Q: What does SOGGA give for the (110) surface of ordered Sr1.5Ca0.5Zn [P4mm] (8.1 Å slab) (remark: doubtful: it includes the strain energy of another functional's geometry)?
A: The surface formation energy is 0.5 J m⁻².

Task: estimate the PET-OMat-S (machine-learned potential) result for Al1 Ce1 Cu1 [P-62m].
Answer: atomic volume 20 Å^3/atom

Task: estimate the PBEsol+DMFT result for CoS2O6F2 [P-3].
Answer: long-time d-shell moment in the paramagnet (maximum over sites) 2.876 Bohr magnetons and largest unscreened (instantaneous) d-shell local moment 2.898 Bohr magnetons

Task: estimate the N12 result for the (100) surface of SrAuZnSi2 [I-4m2] (8.5 Å film).
Answer: DOS near E_F (about ±0.2 eV) 0.358 states/eV per atom